Simulation summary

Sr₅Ir₂Ga₅ (C2/m) | r2SCAN | ΔEf: -0.45 eV per atom
SrNi₄Sb₂ (R3̄m) | r2SCAN | elastic constant C11: 183 GPa | elastic constant C12: 76.1 GPa | elastic constant C13: 57.6 GPa | elastic constant C33: 119 GPa | elastic constant C44: 32.1 GPa | elastic constant C14: 37.2 GPa
Cs₂Pb₂TeS₂ (C2/m) | r2SCAN+rVV10 | electron band mass: 0.51 m₀
Ba3PtZn3 (C2/m) | r2SCAN | average net Bader charge per Ba atom: 1.08 e | average net Bader charge per Pt atom: -1.44 e | average net Bader charge per Zn atom: -0.60 e